Simulation summary

DFT (PBE) run on trigonal HgZnSe2 (No. 156) finished: calculated occupied-unoccupied gap = 0.000 eV